Simulation summary

A missing oxygen atom next to sulfur on the oxygen site in monoclinic hafnium oxide (lowest-energy configuration for each charge state) was studied in DFT (r2SCAN) (remark: the supercell may bias an open shell's anisotropy; not checked against measurements), where its slope of the formation energy with tensile biaxial strain in the (001) plane (charge +1, Fermi level at the valence band top) equals -191 meV/% and its slope of the formation energy with tensile strain under uniaxial stress along [100] (charge +1, Fermi level at the valence band top) equals -15 meV/%.
Within rev-vdW-DF2, the band of the Si-O stretch of OH bonded to Hf and Si (one mode per cell) at the reacting site after the step Hf-O-H* + InMe3 → Hf-O-InMe2* + CH4 (earlier: HfCl4 binds at O-H and loses Cl as HCl, then H2O replaces the grafted group's Cl with OH, releasing HCl (three times)) on (101)-oriented alpha-cristobalite SiO$_{2}$ with 4.9 Q3 Si-OH surface sites per nm² (supercell cross-section 1.6 nm²) (remark: not checked against measurements; the product may have lower forms) is found to have an infrared intensity (per cell, field normal to the surface) of 34 km/mol.
Hf on Al's site next to a vacancy of Al in α-Al2O3 [R-3c] (charge +1, spin 3/2, about C1 symmetry, nucleus: O with 3 Al at 1.84 to 2.00 Å, 3.06 Å from the atom with the most spin) was studied in hybrid DFT (HSE06) (remark: the ground state is unsure), where its isotropic ¹⁷O hyperfine coupling a equals -16.5 MHz, its axial ¹⁷O hyperfine coupling b (A∥ = a + 2b) equals -38.6 MHz, its quadrupole coupling eQVzz/h of ¹⁷O equals -11.9 MHz, its field-gradient asymmetry η equals 0.29, its net spin on the atom (in its Voronoi cell) equals 0.739 electrons and its net s spin on the atom (in its PAW sphere) equals 0.012 electrons.